Calculated properties

formula & symmetry & case & method & remark & result \\
\hline
In5As2Sb3 & C2/m & neutral Sb-on-In antisite (site 1 of 3), 30-atom cell & PBEsol & - & N(E) within ~0.4 eV of E$_F$ 0.501 states/eV per atom \\
Al1 Ba1 Ca1 Cu1 & R3m, no. 160 & - & r2SCAN & - & N(E) within ~0.4 eV of E$_F$ 0.849 states/eV per atom \\
Heusler TiCu$_2$Al & - & point defect Re$_\text{Cu}$, 6.25% Re & LDA & - & N(E) within ~0.4 eV of E$_F$ 0.445 states/eV per atom \\
Nb6FeSn & Pm-3 & Al substituting for Sn, 1 in 4 & r²SCAN+rVV10 & - & N(E) within ~0.4 eV of E$_F$ 0.919 states/eV per atom \\
Ge5 Sn1 & C222$_1$, no. 20 & point defect Ga$_\text{Ge}$ (site 2 of 4), 1 in 20 & r²SCAN+SOC & - & N(E) within ~0.4 eV of E$_F$ 0.145 states/eV per atom \\
Ag5 Au1 In4 Sb4 & P-1, no. 2 & - & PBEsol & doubtful: the cells may differ in a second way, such as a distortion that only some of them made, so their differences needn't come from the stated change & N(E) within ~0.4 eV of E$_F$ 0.345 states/eV per atom \\
As3 Ge1 In1 Zn1 & Cm, no. 8 & point defect Ga$_\text{Zn}$, 1 in 6 & r2SCAN & - & N(E) within ~0.4 eV of E$_F$ 0.078 states/eV per atom \\
Ir4 Zr3 & R-3, no. 148 & point defect Pt$_\text{Ir}$ (14-fold site), 1 in 16 & HSE12s & - & N(E) within ~0.4 eV of E$_F$ 0.463 states/eV per atom \\
Mo1 S2 Se2 Ta1 & P2/m, no. 10 & - & EV93 & - & N(E) within ~0.4 eV of E$_F$ 0.495 states/eV per atom \\
Sc6Ga2N & Fm-3m & Ge substituting for Ga, 1 in 8 & PBEsol & - & N(E) within ~0.4 eV of E$_F$ 0.858 states/eV per atom \\
A15 Cr & - & - & N12 & - & N(E) within ~0.4 eV of E$_F$ 0.923 states/eV per atom \\
Ir1 Si1 Ti1 & P31m, no. 157 & point defect W$_\text{Ti}$, 1 in 9 & SOGGA11 & - & N(E) within ~0.4 eV of E$_F$ 0.654 states/eV per atom \\
B1 Ta1 & Cmcm, no. 63 & - & HISS+SOC & - & N(E) within ~0.4 eV of E$_F$ 0.158 states/eV per atom \\
L12 Pt$_3$In & Pm-3m, no. 221 & point defect Bi$_\text{Pt}$, 8.33% Bi & TM & - & N(E) within ~0.4 eV of E$_F$ 0.370 states/eV per atom \\
Bi1 La6 Se5 & C2/m, no. 12 & - & PBEsol & - & N(E) within ~0.4 eV of E$_F$ 0.565 states/eV per atom; isotropic shear modulus μ (Hill approximation) 34.98 GPa; Young's modulus E in the Hill approximation 90.23 GPa; ν (Hill average) 0.290; longitudinal sound speed in the polycrystalline material 4.120 km s⁻¹; transverse acoustic velocity v$_T$ in polycrystalline form 2.242 km s⁻¹ \\
F6 Tl2 V1 & Fm-3m, no. 225 & point defect Va$_\text{V}$ (q = 0), 36-atom cell & optB88-vdW & - & N(E) within ~0.4 eV of E$_F$ 0.415 states/eV per atom; total magnetic moment per cell 0.002 μB; largest single-site spin moment (m$_{max}$) 0.000 μB \\
Al7 Ca1 Cu2 La2 & C2/m, no. 12 & - & r2SCAN & - & N(E) within ~0.4 eV of E$_F$ 0.391 states/eV per atom \\
Cu1 O3 Sr2 & Immm, no. 71 & - & HSE06 & - & N(E) within ~0.4 eV of E$_F$ 0.090 states/eV per atom \\
Pd2Si & P31m & As substituting for Si (site 2 of 2), 1 in 9 & HSE06 & - & N(E) within ~0.4 eV of E$_F$ 0.148 states/eV per atom \\
Hf4 Ni1 Si1 & P4/mcc, no. 124 & point defect Hf$_\text{Ni}$ (q = 0), 24-atom cell & LDA & - & N(E) within ~0.4 eV of E$_F$ 0.947 states/eV per atom \\
Sc3InN2 & P63/mmc & - & HSE06 & - & N(E) within ~0.4 eV of E$_F$ 0.251 states/eV per atom; isotropic shear modulus μ (Hill approximation) 99.91 GPa; Young's modulus E in the Hill approximation 239.6 GPa; C11 286.3 GPa; C12 73.70 GPa; C13 51.97 GPa \\
B1 S3 Te4 Y8 & R-3m, no. 166 & point defect Se$_\text{S}$, 1 in 6 & LDA & - & N(E) within ~0.4 eV of E$_F$ 0.341 states/eV per atom \\
Ag1 Au1 Pd2 Sn4 & P-3m1, no. 164 & - & r²SCAN+SOC & - & N(E) within ~0.4 eV of E$_F$ 0.385 states/eV per atom \\
2Ha-TaSe$_2$ & - & point defect Nb$_\text{Ta}$, 1 in 8 & r²SCAN+D3(BJ) & doubtful: the cells may differ in a second way, such as a distortion that only some of them made, so their differences needn't come from the stated change & N(E) within ~0.4 eV of E$_F$ 0.569 states/eV per atom \\
Ir2 Si2 Sr1 & I4/mmm, no. 139 & point defect Si$_\text{Ir}$ (q = 0), 45-atom cell & r²SCAN+SOC & - & N(E) within ~0.4 eV of E$_F$ 0.311 states/eV per atom \\
C2 Ge2 Si3 Sn1 & P3m1, no. 156 & point defect Ge$_\text{Si}$ (q = 0) (site 1 of 6), 48-atom cell & r2SCAN & - & N(E) within ~0.4 eV of E$_F$ 0.100 states/eV per atom \\
C4 Cr1 Hf1 Ti2 & P-1, no. 2 & point defect O$_\text{C}$ (next to 2 Cr, 1 Hf and 3 Ti), 1 in 16 & PBEsol & - & N(E) within ~0.4 eV of E$_F$ 0.419 states/eV per atom; near-E$_F$ spin polarization 13.74 %; total magnetic moment per cell 2.971 μB; largest single-site spin moment (m$_{max}$) 0.999 μB \\
La2Te5 & Cmcm & neutral La interstitial, 28-atom cell & HSE06+D3(BJ) & doubtful: the cell, or its vacuum, may be too small for this result & N(E) within ~0.4 eV of E$_F$ 0.210 states/eV per atom \\
Ag1 Pd1 S4 & P2/c, no. 13 & point defect Va$_\text{Pd}$ (q = 0), 24-atom cell & WC & doubtful: the cell's symmetry or starting geometry may have kept it from a lower structure & N(E) within ~0.4 eV of E$_F$ 0.510 states/eV per atom \\
Ru12 W1 & Im-3, no. 204 & point defect Au$_\text{Ru}$, 1 in 24 & HSE06 & - & N(E) within ~0.4 eV of E$_F$ 0.819 states/eV per atom \\
Fe3 Ge1 Sn2 & P6/mmm, no. 191 & point defect In$_\text{Ge}$, 1 in 6 & PBEsol & not the ground state & N(E) within ~0.4 eV of E$_F$ 0.859 states/eV per atom; near-E$_F$ spin polarization -45.76 %; largest single-site spin moment (m$_{max}$) 1.840 μB \\
NiAs-type AlP & P6$_3$/mmc, no. 194 & point defect As$_\text{Al}$, 1 in 18 & r2SCAN & - & N(E) within ~0.4 eV of E$_F$ 0.139 states/eV per atom \\